First-principles data

Formula & Symmetry & Case & Functional & Electron affinity [eV] \\
\hline
InAlSbAs & P3m1 & (11-20) surface, 6.6 Å film & vdW-DF-C09 & 4.28 \\
2H-SiC & P63mc & (10-10) surface, 13.3 Å film, hydrogen-capped & r²SCAN & 2.14 \\